Calculated properties

PBEsol predicts that Cd substituting for In (11-fold site) in Pt2In3 (P-3m1) (1 in 18) has a ΔE<sub>sub</sub> of 0.17 eV.

HSE06 predicts that a (010)-oriented surface of Mo<sub>5</sub>Nb (C2/m, No. 12) (film 8.9 angstroms in thickness) (remark: doubtful: it includes the strain energy of another functional's geometry) has a surface energy per unit area of 3.13 J/m².

r2SCAN+SOC predicts that a neutral missing Ba atom in AuBa<sub>2</sub>Te<sub>2</sub>F<sub>2</sub> (P-4m2, No. 115) (28 atoms/cell) has an average DOS within approximately ±0.4 eV of the Fermi level of 0.462 states/eV per atom.

r2SCAN+SOC gives a Ge-for-In substitution (11-fold site) in In<sub>4</sub>Ag<sub>6</sub>Sr (P3, No. 143) (1-in-12 replacement) (remark: doubtful: it includes the strain energy of another functional's geometry) a ΔE<sub>sub</sub> of 0.50 eV.

WC predicts that a P-for-N substitution (site 1 of 3) in ordered W<sub>0.4</sub>Mo<sub>0.6</sub>N (P-6m2, No. 187) (P doping level: 20%) has an average DOS within approximately ±0.4 eV of the Fermi level of 0.589 states/eV per atom.

PBEsol predicts that the (100) surface of Sc2FeAl4Ge2 (I4/mmm) (8.0 Å film) has a total magnetic moment per atom of 0.05 μB/atom.

r2SCAN predicts that a Li-for-Zn substitution in Mn<sub>3</sub>ZnO<sub>7</sub> (R-3, No. 148) (1-in-4 replacement) (remark: not the ground state) has a lattice parameter a of 7.511 angstrom, a c of 14.30 angstrom, an average distance from the impurity site to the 4 nearest atoms of 1.964 angstrom and a relative change in volume per atom of -0.428 %.

PBEsol predicts that a (100)-oriented surface of BiInAg (Immm, No. 71) (film 4.2 angstroms in thickness) has an average DOS within approximately ±0.2 eV of the Fermi level of 0.632 states/eV per atom.

PBEsol+DMFT gives a Mg-for-Cu substitution in AlCuAg<sub>2</sub>Se<sub>4</sub> (I-4, No. 82) (1-in-4 replacement) a largest paramagnetic-state d-shell local moment at long times of 0.024 μ_B and a maximum short-time (τ = 0) d-shell moment of 0.407 μ_B.

optB88-vdW gives CoTiGe (P31m, No. 157) an average DOS within approximately ±0.4 eV of the Fermi level of 0.799 states/eV per atom, a near-E<sub>F</sub> spin polarization of 1.89 % and a maximum site-projected spin moment of 0.088 μ_B.

r2SCAN gives ordered LiIn<sub>0.5</sub>Ga<sub>0.5</sub>S<sub>2</sub> (I-4, No. 82) a volume per atom of 21.5 Å³ per atom.

BEEF-vdW predicts that a (100)-oriented surface of PdTiZr (P4/nmm, No. 129) (film 7.9 angstroms in thickness) (remark: doubtful: the average over energy may be far from the value at the Fermi level itself, and can even change the other way) has an average DOS within approximately ±0.2 eV of the Fermi level of 1.190 states/eV per atom.